a-SiO2 (4.1 OH/nm²), band of the symmetric C-H stretch of CH3 bonded to C (2 modes per cell) at the reacting site before the step O-H* + (O)2Hf(NEtMe)2* → (O)3Hf(NEtMe)* + HNEtMe (earlier: Hf(NEtMe)4 binds at O-H and loses NEtMe as HNEtMe, then the grafted group loses NEtMe as HNEtMe to another O-H), in-plane cell area of 1.5 nm² by rev-vdW-DF2 (remark: such values missed their lab check in r2SCAN+rVV10; one small patch, and a learned potential made the glass) -> harmonic wavenumber (intensity-weighted mean) 2926 cm-1
formation of [V(C2H6O7P2)(H2O)4]⁺ from [V(H2O)6]³⁺ and C2H6O7P2²⁻ in aqueous solution with release of 2 H2O, ligand, in any protonation state: 1-hydroxyethane-1,1-diphosphonate by PBE0-D3(BJ)/SMD//B3LYP-D4 with no outer waters (remark: the same calculation in ωB97M-V/SMD missed its lab check; the method's mean absolute error on like measurements is 10.0 log units) -> log10 of the binding constant at 25 °C 27.1